First-principles data

## Si4O5N2 on Si(001), Si atom (bonded to 2 O at 1.62 to 1.63 Å, 1 N at 1.72 Å and 1 S at 2.12 Å; bonded to the added S; 5.2 Å into the amorphous Si4O5N2 from the interface) at an N dangling bond (backed by two Si) with S in place of the N (charge 0; 4.8 Å into the amorphous Si4O5N2 from the interface) in a stack
PBEsol ΔSCF on HSE06 geometries results
remark: atoms' shifts narrowly missed their lab check; one small model of the interface; the frozen core made Si's shifts 12% too large in test molecules; includes this model's interface dipole
Si 2p BE shift (zero at the mean line inside defect-free Si): 3.08 eV
Si 2p binding energy shift due to initial-state effects, relative to the line averaged over the silicon interior before the defect is introduced: 1.45 eV
ΔBE(Si 2p), final-state term, w.r.t. mean line inside defect-free Si: 1.63 eV

## bare NiAl(110) surface, surface Al atom (bonded to 8 Ni and 5 Al, and to C of the adsorbate; 2.0 Å below the adsorbate-free surface's top heavy atom) beside reacted CF (split into C (on Al and Ni) and F (on Al)), coverage 1.08 per nm²
r2SCAN+rVV10 results
remark: other products may be lower
shortest Al–Ni bond: 2.46 Å
longest Al–Ni bond length: 2.59 Å
shortest Al-Al bond distance: 2.87 Å
max. Al-Al bond distance: 2.93 Å
Al(surface)-C(adsorbate) bond distance: 2.26 Å

## cubic cobalt disilicide in Fm-3m, fluorite-type structure, in uniaxial strain normal to (111), lateral lattice held
DFT (r2SCAN) results
E_strain at tensile strain ε = 12%: 130.2 meV per atom
E_strain at tensile strain ε = 15%: 183.3 meV per atom
E_strain at tensile strain ε = 18%: 246.3 meV per atom
E_strain at tensile strain ε = 21%: 318.2 meV per atom
E_strain at tensile strain ε = 24%: 397.2 meV per atom

## Al adatom on Al/Ni-terminated D513 Ni2Al3(01-11), ideal cut, lowest-energy termination
RPBE results
remark: the same calculation in r2SCAN missed its lab check on pure metals' adatoms; this ideal face wouldn't be stable in equilibrium
migration energy along [100]: 0.40 eV
E_f + Em, diffusion ∥ [100], stoichiometric, 300 °C: 0.67 eV
migration energy perpendicular to [100]: 0.59 eV
sum of formation and migration energies for diffusion across [100], stoichiometric composition at 300 °C: 0.86 eV

## tetragonal strontium palladium germanide SrPdGe3 in I4mm, r2SCAN structure
r2SCAN + Boltzmann transport with a constant mean free path results
remark: this method missed its lab check; a component's sign depends on the scattering that is assumed; the bands' parts of the mean Hall coefficient nearly cancel, so unequal scattering could change even its sign
weak-field ordinary Hall coefficient at 295 K with the magnetic field along the a axis: -1.13 ×10⁻¹⁰ m³/C
low-field ordinary Hall coeff. (295 K, B ∥ c, n-type negative): 2.36 ×10⁻¹⁰ m³/C
orientationally averaged weak-field ordinary Hall coefficient at 295 K: 0.034 ×10⁻¹⁰ m³/C

## the reaction BN* → B* + N* on Co/Si-terminated CoSi(100)
harmonic transition-state theory on RPBE//rev-vdW-DF2 results
remark: the saddle has no imaginary mode on a rigid slab
base-10 logarithm of the forward reaction rate constant in s⁻¹ at 200 °C: -6.5
base-10 logarithm of the forward reaction rate constant in s⁻¹ at 300 °C: -3.2
base-10 logarithm of the forward reaction rate constant in s⁻¹ at 400 °C: -0.8
log10 of the reverse rate constant in s⁻¹ at 300 °C, per site at unit coverages: 10.0

## the reaction Al(C2H5)(acac)* → Al(acac)* + C2H5* on Al-terminated θ-CuAl2(001), acac: acetylacetonate
RPBE//rev-vdW-DF2 results
barrier height from the adsorbed reactant to the transition state: 1.13 eV

## reaction Al(C2H5)2(acac)* → Al(C2H5)(acac)* + C2H5* on Al/Ir-terminated IrAl(110), acac: acetylacetonate
optB88-vdW//rev-vdW-DF2 results
remark: the same calculation in rev-vdW-DF2 missed its lab check
ETS relative to the gas-phase reactant: -1.47 eV

## non-crystalline In-Zn oxide of metal composition In:Zn = 2:1, O atom (neighbours In at 2.08 Å (which has 3 O), In at 2.12 Å (5 O), In at 2.29 Å (6 O); 2.53 Å from the defect) at an O vacancy (charge +1; the missing O was bonded to 4 In; nearest metals In at 1.7 Å, In at 2.4 Å, In at 2.5 Å, In at 2.8 Å and Zn at 3.6 Å)
DFT (r2SCAN) results
remark: not checked against measurements; a learned potential made the glass; it may ionize in a larger cell; this form is never the stable one in HSE06
isotropic component of the ¹⁷O hyperfine tensor: -29.5 MHz
smallest-magnitude principal value of the ¹⁷O hyperfine tensor: -17.5 MHz
¹⁷O hyperfine principal value (intermediate in magnitude): -17.9 MHz
¹⁷O hyperfine tensor eigenvalue of greatest magnitude: -53.3 MHz

## N2H4 adsorption complex on clean Rh(111), coverage 1.01 per nm², intact
r2SCAN+rVV10 results
remark: this method missed its lab check
adsorbate binding energy Eb (more negative = stronger binding): -1.76 eV

## zincblende indium(III) phosphide in F-43m, Sb_{In} center, neutral, 1e20 defects/cm³
HSE06 (partly with r2SCAN force constants) + T-matrix and Boltzmann transport results
remark: the same calculation in r2SCAN missed its lab check; from a small supercell, whose images affect the defect strongly; the force constants are rough
average mass-only phonon-defect scattering rate at 0.5 THz: 0.00017 ns⁻¹
average mass-only phonon-defect scattering rate at 1 THz: 0.0039 ns⁻¹
average mass-only phonon-defect scattering rate at 1.5 THz: 0.044 ns⁻¹
average mass-only phonon-defect scattering rate at 2 THz: 0.38 ns⁻¹
average mass-only phonon-defect scattering rate at 3 THz: 0.42 ns⁻¹

## low quartz (silicon dioxide), Bi_{Si} center, net spin 0 μB at charge +1 and 1 μB at charge 0
DFT (r2SCAN) results
generalized coordinate change ΔQ, charge states +1/0: 5.18 amu^½ Å
maximum ionic displacement between the +1 and 0 charge states: 0.55 Å

## bare W(110), ordered monolayer of the phosphonic acid C6H7O3P (R-PO(OH)2 → RPO3* + H2, R = phenyl), 4.72 molecules per nm², 2 per cell
r2SCAN+rVV10 on rev-vdW-DF2 geometries results
remark: this kind of calculation missed its lab check; such changes were mostly too negative
overlayer-induced change in work function ΔW: -1.85 eV

## gas-phase dissociative ionization e⁻ + ReO(NMe2) → Re(NMe2)⁺ + O + 2 e⁻
PBE0-D3(BJ)//ωB97X-D3(BJ) results
remark: not checked against measurements; a ground state's spin is unsure
thermodynamic energy threshold E_thr at 0 K: 13.42 eV

## the gas-phase reaction AsH3 + H2O → AsH2(OH) + H2
PBE0-D3(BJ) results
absolute wavenumber of the transition state's imaginary normal mode: 1307 cm^-1
interatomic distance between oxygen and hydrogen in the transition state, for the bond that breaks: 1.123 Å
interatomic distance between arsenic and hydrogen in the transition state, for the bond that breaks: 1.979 Å
d(H-H) of the forming bond in the transition state: 1.134 Å
r‡(As···O), forming: 2.049 Å

## gas-phase dissociative ionization e⁻ + GeH(NMe2)2 → Ge(NMe2)2⁺ + H + 2 e⁻
PBE0-D3(BJ)//ωB97X-D3(BJ) results
remark: not checked against measurements
thermodynamic energy threshold E_thr at 0 K: 8.55 eV

## amorphous HfO2 on amorphous SiO2, Hf atom (bonded to 6 O at 1.95 to 2.36 Å and 1 F at 2.09 Å; bonded to the added F; 1.4 Å into the amorphous HfO2 from the interface) at an O vacancy with added F (charge -1; 1.6 Å into the amorphous HfO2 from the interface) in a stack
r2SCAN ΔSCF on HSE06 geometries results
remark: atoms' shifts narrowly missed their lab check; one small model of the interface; includes a wider rearrangement of the stack; atoms move off their sites; the frozen core made Hf's shifts 21% too large in test molecules
Hf 4f chemical shift relative to the same atom in the absence of the defect: 0.03 eV

## benzotriazole adsorbed on Ru(0001), with a quarter layer of O in hcp hollows (2×2), coverage 0.99 per nm², intact
vdW-DF2 results
d_min(N_ads-Ru_surf): 2.19 Å

## ring opening of adsorbed cyclo[BBB] to adsorbed BBB on Ir(111)
harmonic transition-state theory on r2SCAN+rVV10//rev-vdW-DF2 results
remark: the same calculation in rev-vdW-DF2 missed its lab check on barriers; no saddle, as the path falls straight to the products; a reactant or product has no intact minimum
common logarithm of the rate constant of the back reaction in s⁻¹ at 300 °C: 2.7

## cubic carbon in Fd-3m, Ir_{C} center, in its lowest form at each charge
DD-r2SCAN results
relaxation volume in charge state 0: 13.9 Å³
biaxial strain coefficient of the formation energy, (001) plane, tensile strain positive, charge state q = 0: -725 meV/%
strain sensitivity of the defect formation energy under [110] uniaxial tensile stress, signed minimum over orientations (q = 0): -395 meV/%
rate of change of the formation energy with uniaxial-stress tensile strain along [110], q = 0, highest value over orientations: -322 meV/%

## gaseous AlI, 10 Pa in 100 Pa of N2
unimolecular rate theory on PBE0-D3(BJ) results
remark: the same calculation in ωB97M-V missed its lab check on main-group rates
log k upper limit (base 10, k in s⁻¹) for total one-step unimolecular decomposition at 100 °C: -42.1
log k upper limit (base 10, k in s⁻¹) for total one-step unimolecular decomposition at 200 °C: -31.8
log k upper limit (base 10, k in s⁻¹) for total one-step unimolecular decomposition at 300 °C: -25.1
log k upper limit (base 10, k in s⁻¹) for total one-step unimolecular decomposition at 400 °C: -20.4

## an isolated pair of neutral Cs and Bi atoms, lowest electronic state found, classical scattering by the repulsive part of the potential, by centre-of-mass energy
scalar-relativistic MP2 results
remark: not checked against measurements
σm at 100 eV: 6.72 Å²
σm at 300 eV: 4.25 Å²
σm at 1000 eV: 2.43 Å²
σm at 3000 eV: 1.34 Å²

## CH3CH(O)CH2NC adsorbed on Ni-terminated δ-Ni2Si(100) (axes b < a < c)
optB88-vdW//rev-vdW-DF2 results
remark: the same calculation in rev-vdW-DF2 missed its lab check
formation energy w.r.t. CH4(g) + NH3(g) + H2O(g) + H2(g): 3.69 eV

## gas-phase dissociation GeCl2(NHMe2)⁻ (in loosely held pieces) → GeCl2⁻ + HNMe2
ωB97M-V//ωB97X-D3(BJ) results
remark: not checked against measurements
energy of dissociation at 0 K: 0.38 eV